Calculations on a (01-12)-oriented surface of ThCeO4 in P-3m1 with r2SCAN+rVV10 yield a surface energy per unit area of 1.28 J m-2. Calculations on Ni4YGe in Cmmm with r2SCAN yield a net magnetic moment μ of 0.00 Bohr magnetons per atom. With HSE06, we obtain for BaSrO4 in P4/mmm an atomic volume of 15.4 Å³ per atom. With r2SCAN, we obtain for the (201) surface of Zr3Pd4P3 in Pnma a surface energy per unit area of 1.66 J m-2. Calculations on Sn2GeF6 in P-1 with HSE06 yield a calculated smallest valence-to-conduction band separation at the same k-point of 4.38 eV and a calculated SOC-corrected band gap of 4.32 eV. With HSE06, we obtain for NH4ZnF3 in P-4m2 a formation energy per atom of -1.45 eV per atom. Calculations on a (010)-oriented surface of PtGeTe in Pca21 with r2SCAN+rVV10 yield an E_vac − EF of 5.09 eV. With r2SCAN+rVV10, we obtain for Cs2Ag2PdTe3 in P21/m an elastic shear modulus of 11 GPa and a Young's modulus of 30 GPa. With r2SCAN, we obtain for CdTa2O6 in P42/mnm a formation energy per atom of -2.73 eV per atom. Calculations on a (110)-oriented surface of Cd2P5 in F-43m with r2SCAN yield a surface energy per unit area of 0.57 J m-2. With r2SCAN, we obtain for a (001)-oriented surface of GaNiPr in P4/nmm (nonmagnetic calculation) a surface energy per unit area of 0.55 J m-2. Calculations on Hg2Cu2Nb in I4/mmm with r2SCAN yield a net magnetic moment μ of 0.00 Bohr magnetons per atom. Calculations on a (20-1)-oriented surface of AsTe2 in C2/m with r2SCAN yield a r²SCAN adsorption energy E_ads of molecularly adsorbed H2O of -0.28 eV. With r2SCAN+rVV10, we obtain for a (105)-oriented surface of MgBaI4 in I41/a a surface energy per unit area of 0.27 J m-2. Calculations on TbMgRhIn3 in Pmma with r2SCAN+rVV10 (remark: 4f moments left out) yield a net magnetic moment μ of 0.00 Bohr magnetons per atom. With r2SCAN, we obtain for Zr10Hf2YC8O8 in C2/m an atomic volume of 13.9 Å³ per atom. Calculations on a (111)-oriented surface of TiCu2O3 in Fd-3m with r2SCAN yield a surface energy per unit area of 0.66 J m-2. Calculations on Li4BrCl3 in Pm-3m with r2SCAN yield an elastic shear modulus of 22 GPa and a Young's modulus of 54 GPa. With optB86b-vdW, we obtain for Ga3Re2 in I4/mmm a formation energy per atom of 0.20 eV per atom. Calculations on In5Th2Te2 in I4/mmm with r2SCAN+rVV10 yield an atomic volume of 28.6 Å³ per atom. Calculations on V3Mg4AgO12 in I-42d with HSE06 yield a calculated electronic band gap of 3.75 eV. With r2SCAN+rVV10, we obtain for InLiSe2 in R-3m (nonmagnetic calculation) a formation energy per atom of -0.99 eV per atom. Calculations on L12 Ni3Si with r2SCAN yield an elastic shear modulus of 117 GPa and a Young's modulus of 303 GPa. Experimentally, Ni3Si (Pm-3m) has a Young's modulus of 139.3 GPa. Calculations on delafossite CrCuO2 with r2SCAN yield an elastic shear modulus of 60 GPa and a Young's modulus of 161 GPa. With HSE06, we obtain for TaCu3Se2S2 in Cmm2 a net magnetic moment μ of 0.00 Bohr magnetons per atom. Calculations on LiGdSiO4 in P4122 with r2SCAN (remark: the magnetic order is undecided) yield a net magnetic moment μ of 0.00 Bohr magnetons per atom. Calculations on Co8(IO3)(SO4)7F in Pm with r2SCAN+U yield a ρ of 3.95 g cm⁻³. Calculations on a (100)-oriented surface of NbZr4Ge3 in I4/mcm with r2SCAN yield an E_vac − EF of 3.86 eV. With r2SCAN+rVV10, we obtain for a (10-12)-oriented surface of CuBaSi in P63/mmc an E_vac − EF of 3.00 eV. With r2SCANh, we obtain for Ti2TaP6TeO24 in R3 a calculated smallest valence-to-conduction band separation at the same k-point of 3.11 eV, a calculated SOC-corrected band gap of 3.10 eV, a ρ of 3.55 g cm⁻³ and a formation energy with respect to competing phases of 12 meV/atom. With r2SCAN, we obtain for La2Y2O5Se in P-3m1 a net magnetic moment μ of 0.00 Bohr magnetons per atom. Calculations on HfY2O4F2 in P-3m1 with r2SCAN+rVV10 yield an atomic volume of 12.2 Å³ per atom.